Computed values

Task: estimate the r2SCAN+D3(BJ) result for TiSnS2Se2 (space group Pm, no. 6).
Answer: shortest Sn–neighbor distance in the first coordination shell 2.569 Å and longest center-to-vertex distance in the Sn coordination polyhedron 2.686 Å